Within r²SCAN + SOC, Ag2MgSnS4 (P-42m, No. 111) (remark: The undoped crystal's own electrons and holes change the coefficient by 10 μV/K or more up to 10¹⁹ per cm³ at 900 K, and the second set's often at heavier doping and lower temperature too. Those values hang on the gap, and on giving electrons and holes the same relaxation time. r2SCAN usually makes a gap too narrow. HSE06 gives these bands a gap of 1.58 eV) is found to have an intrinsic a-axis thermopower at 600 K of -581 μV K⁻¹, an intrinsic a-axis thermopower at 900 K of -395 μV K⁻¹, a Seebeck tensor component Scc at 600 K without doping of -582 μV K⁻¹ and a Seebeck tensor component Scc at 900 K without doping of -441 μV K⁻¹.